We ran HSE06 on O vacancy with added F near the amorphous HfO2/amorphous InGa3Zn2O8 interface (0.7 Å from interface 1 on the amorphous InGa3Zn2O8 side) (remark: one site in one model; a nearby site is lower; a lower state of another sort isn't counted; a lower structure may be missing; not checked against measurements) and found that its binding energy of F relative to a free F atom (positive if bound), Fermi level at the VBM of amorphous InGa3Zn2O8 is 1.62 eV, its F binding energy with EF at midgap of a-InGa3Zn2O8 (free-atom reference, positive = bound) is 3.05 eV and its binding energy with respect to atomic F (positive = exothermic binding) at EF = EC of amorphous InGa3Zn2O8 is 4.48 eV. We ran ωB97M(2)//PBE0-D3(BJ) on the gas-phase reaction Co(CO)2(NO)(CNMe) → Co(CO)2(NO) + CNMe (CNMe: methyl isocyanide) (remark: this method missed its lab check; the functionals disagree widely; far from the other functionals) and found that its BDE_298 is 262.1 kJ mol⁻¹. We ran r2SCAN+rVV10 on a C atom (in C5H13O2Si; bonded to 2 H, C and Si) of the adsorbed product of the step Si-H* + Si(nPr)(OMe)3 → Si-Si(nPr)(OMe)2* + MeOH on H-terminated Si(100)-(2×1) (one H per dimer atom) (0.85 nm⁻² coverage) (remark: the product may have lower forms) and found that its bond length d(C-H) is 1.10 Å, its r(C-C) is 1.53 Å, its bond length d(C-Si) is 1.86 Å and its z coordinate relative to the highest non-hydrogen atom of the slab without adsorbate is 3.5 Å. When Si on Zr's site next to a vacancy of O in monoclinic ZrO2 (space group P21/c) (charge +2, on the O site with 4 Zr at 2.15 to 2.27 Å and the O site with 3 Zr at 2.05 to 2.16 Å) is calculated with r2SCAN, the q_Bader(Zr) for one atom 4.7 Å from the defect center is 2.68 e and the q_Bader(O) for one atom 4.8 Å from the defect center is -1.33 e. When cleavage of hydrogen from surface-bound CHCHCH, with CHCHC and H both staying adsorbed, on C54-TiSi2(111) terminated by silicon is calculated with harmonic transition-state theory on r2SCAN+rVV10//rev-vdW-DF2 (remark: the same calculation in rev-vdW-DF2 missed its lab check on barriers), the lg(k_fwd/s⁻¹) at 200 °C is -1.1, the lg(k_fwd/s⁻¹) at 300 °C is 1.4, the lg(k_fwd/s⁻¹) at 400 °C is 3.2 and the log10 of the site-normalized backward rate constant in s⁻¹ at unit coverages, 300 °C is 3.7. When the dissociation of MoO(NH)(OH)* into MoO(NH)* and OH* on Mo/N-terminated β-Mo2N(001) is calculated with harmonic transition-state theory on RPBE//rev-vdW-DF2 (remark: the program warned about an electronic state), the lg(k_fwd/s⁻¹) at 200 °C is 7.7, the lg(k_fwd/s⁻¹) at 300 °C is 8.6, the lg(k_fwd/s⁻¹) at 400 °C is 9.3 and the log10 of the site-normalized backward rate constant in s⁻¹ at unit coverages, 300 °C is 8.6. When H interstitial near the m-HfO2(001)/a-SiO2 interface (on the a-SiO2 side, 0.5 Å from interface 1, bonds: 1 O at charge +1, 2 Hf at charge -1) is calculated with HISS (remark: one site in one model; a metastable level in HSE06; the H stays a proton, with its electrons on the stack's own atoms; the same calculation in HSE06 missed its lab check), the ε(+1/0) − E_VBM (monoclinic HfO2) is 6.11 eV. We ran r2SCAN on polar orthorhombic (Pca21) HfO2 with V on 3.12% of the cation sites and N on 1.56% of the anion sites (stress-free, one quasi-random Hf31VO63N cell) and found that its mean static k value at fixed strain is 22.7, its low-frequency dielectric constant along [100], the long axis, at constant strain is 19.9, its constant-strain static dielectric constant, b-axis component is 24.6 and its static dielectric tensor component ε33 at fixed strain, with 3 along the polar axis c is 23.6. When the surface step cyclo[CH(SiI2)CHCHCHCH]* → (Cp)* + SiI2* on the Ru/Si-terminated CsCl-type RuSi(110) surface is calculated with rev-vdW-DF2 (remark: not checked against measurements), the reaction energy E_rxn, non-interacting separate adsorbates is 0.50 eV. We ran B2GP-PLYP-D3(BJ)//ωB97X-D3(BJ) on gaseous SiMe(OEt)3 (name: triethoxy(methyl)silane) (remark: not checked against measurements) and found that its vertical ionization potential is 9.85 eV and its adiabatic ionization potential is 9.36 eV. We ran PBEsol ΔSCF on r2SCAN+rVV10 geometries on an N atom (in C6H6N; bonded to H and C, and to Ga of the surface; accepting an H bond from N, donating an H bond to N) of the adsorbed product of the step NH2* + aniline → NHPh* + NH3 on GaN(10-10) with coadsorbed NH2 and H, one on each first-layer Ga and N atom, respectively (1.01 nm⁻² coverage) (remark: its lab check passed, but had no case like this; the product may have lower forms) and found that its N 1s binding energy (referenced to the vacuum level of the adsorbate-free surface, calibrated to one measured line) is 402.05 eV and its ΔBE(N 1s) vs. the substrate peak is 0.81 eV. When the reaction 1/2 H2(g) → H(surface) on copper (110) surface, bare before adsorption, with 16.7 × 10¹⁴ H atoms/cm² adsorbed (A = 0.72 nm² per surface cell) is calculated with RPBE//r2SCAN+rVV10 (remark: r2SCAN+rVV10 missed its lab check; a rebuilt layer, which a real surface needn't reach), the average reaction energy from zero to this coverage is 0.05 eV and the mean ΔE_rxn from 11.2 nm⁻² up to this coverage is 0.23 eV.